DFT results

With r²SCAN, we obtain for a crystalline Hf3NbN4/a-HfO2 stack, interfacial oxygen 2 nm⁻² (remark: a learned potential made the glass; this method failed its lab check) an effective work function of 3.701 eV. With r²SCAN, we obtain for a crystalline IrPt/a-Al2O3 stack (remark: a learned potential made the glass; this method failed its lab check) an effective work function of 5.548 eV. With r²SCAN, we obtain for Cr3Pt on amorphous Al2O3 (remark: a learned potential made the glass; this method failed a lab check: effective work function on HfO₂) an effective work function of 4.216 eV. With r²SCAN, we obtain for a crystalline CuTc/a-HfO2 stack, interfacial oxygen 2 nm⁻² (remark: a learned potential made the glass; this method failed its lab check) an effective work function of 4.653 eV. Calculations on a crystalline V3WN4/a-HfO2 stack, interfacial oxygen 7 nm⁻² with r²SCAN (remark: a learned potential made the glass; this method failed its lab check) yield an effective work function of 5.498 eV. Calculations on a crystalline HfMoC2/a-ZrO2 stack, interfacial oxygen 4.5 nm⁻² with r²SCAN (remark: a learned potential made the glass; this method failed its lab check) yield an effective work function of 3.638 eV. Calculations on a crystalline Mo3TaN4/a-ZrO2 stack, interfacial oxygen 7 nm⁻² with r²SCAN (remark: a learned potential made the glass; this method failed its lab check) yield an effective work function of 5.133 eV. With r²SCAN, we obtain for crystalline W3Cr on amorphous Al2O3 with 7 O/nm² between them (remark: a learned potential made the glass; this method failed its lab check) an effective work function of 4.651 eV. With r²SCAN, we obtain for CuNi on amorphous SiO2 (remark: a learned potential made the glass) an effective work function of 4.179 eV, a work function of the parted electrode of 4.531 eV and a unrelaxed work of separation of 0.467 J/m². Calculations on a Nb3Ti/a-HfO2 stack with r²SCAN (remark: a learned potential made the glass; this method failed a lab check: effective work function on HfO₂) yield an effective work function of 3.767 eV. With r²SCAN, we obtain for a Mo3V/a-HfO2 stack (remark: a learned potential made the glass; this method failed a lab check: effective work function on HfO₂) an effective work function of 3.818 eV. With r²SCAN, we obtain for largely disordered Y3Zn on amorphous Al2O3 with 2 O/nm² between them (remark: a learned potential made the glass; this method failed its lab check) an effective work function of 3.358 eV. Calculations on crystalline Hf3TaN4 on amorphous HfO2 with 2 O/nm² between them with r²SCAN (remark: a learned potential made the glass; this method failed its lab check) yield an effective work function of 3.787 eV. Calculations on a largely disordered Lu/a-HfO2 stack, interfacial oxygen 4.5 nm⁻² with r²SCAN (remark: a learned potential made the glass; this method failed its lab check) yield an effective work function of 3.381 eV. With r²SCAN, we obtain for a crystalline W3Tc/a-Al2O3 stack (remark: a learned potential made the glass; this method failed its lab check) an effective work function of 4.498 eV. Calculations on a crystalline Ir3Tc/a-ZrO2 stack with r²SCAN (remark: a learned potential made the glass; this method failed its lab check) yield an effective work function of 4.819 eV.